Computed values

At the LDA (VWN) level, Eu2Bi3 [Immm] shows a density of states within about 0.2 eV of the Fermi energy of 1.682 states/eV per atom, a spin polarization near E_F of 77.58 % and a largest on-site spin moment of 6.718 μ_B.

At the r2SCAN meta-GGA level, Bi2Sb4O8S [P-1] shows a formation energy per atom of -1.22 eV per atom.

According to r2SCAN meta-GGA, ZnLaMg₂P₃ [P6₃/mmc] (remark: without LO-TO splitting) has a highest phonon wavenumber at q = 0 (without LO–TO splitting) of 423 cm⁻¹.

At the r2SCAN meta-GGA level, VWN₂ [P6̄] shows a calculated energy band gap of 0.00 eV.